- monoclinic Li3LuBr6 (C2): hybrid DFT (HSE06) calculated energy gap 5.8 eV
- triclinic (H3O)4HfNbF12 (P-1): hybrid DFT (HSE06) calculated energy gap 2.5 eV
- Mo2TcSe3 (P21/m): hybrid DFT (HSE06) calculated energy gap 0.0 eV
- orthorhombic Sc3Rh2Ga9 (Immm): DFT (r2SCAN) calculated energy gap 0.0 eV
- AgGePS (Pca21): hybrid DFT (HSE06) calculated energy gap 1.7 eV
- Y2FeCo2 (Immm): DFT (r2SCAN) calculated energy gap 0.0 eV
- Bi4SnTe7 (P-3m1): optB86b-vdW calculated energy gap 0.3 eV
- triclinic BaHg3Cd8S12 (P1): HSEsol calculated energy gap 1.6 eV
- tetragonal SrZnAsF (P4/nmm): hybrid DFT (HSE06) calculated energy gap 1.5 eV
- orthorhombic C2O (Cmcm): hybrid DFT (HSE06) calculated energy gap 3.0 eV
- MgGa2GeN4 (Pmn21): r2SCAN+rVV10 calculated energy gap 2.8 eV
- Y3GaTe2 (C2/m): DFT (r2SCAN) calculated energy gap 0.0 eV
- rhombohedral Al6C3N2 (R-3m): r2SCANh calculated energy gap 0.5 eV
- ullmannite-type IrSbSe (P213): hybrid DFT (HSE06) calculated energy gap 1.9 eV
- tetragonal Zr2Be2In (P4/mbm), treated as non-magnetic: DFT (r2SCAN) calculated energy gap 0.0 eV
- hexagonal Sn5Nb3O12F (P63/m): hybrid DFT (HSE06) calculated energy gap 3.5 eV